{"compound": "first intermediate in the aqueous cleavage of the Si-O bond of Si(OH)3-OB(OH)3⁻ (a cluster model of borosilicate glass) by HF with HCl", "system": "3 further explicit waters, etchant at 1 mol/L, its parts already together, associative path; at this point: adduct", "method": "ωB97M-V/SMD//B3LYP-D4", "Si-O Wiberg bond order (bond to the leaving group)": 0.69, "intrinsic atomic orbital charge on the central Si [e]": 1.91, "intrinsic atomic orbital charge on the leaving O [e]": -0.90, "Si-F Wiberg bond order (new bond)": 0.48}
{"compound": "first transition state in the aqueous cleavage of the Si-O bond of Si(OSiH3)(OH)2-OH (a cluster model of SiO2) by HO2⁻ (keeping its O-O bond)", "system": "3 further explicit waters, etchant at 1 mol/L, associative path; at this point: Si-O forms", "method": "ωB97M-V/SMD//B3LYP-D4", "Si-O Wiberg bond order (bond to the leaving group)": 0.73, "intrinsic atomic orbital charge on the central Si [e]": 1.87, "intrinsic atomic orbital charge on the leaving O [e]": -0.94, "Si-O Wiberg bond order (forming bond)": 0.25}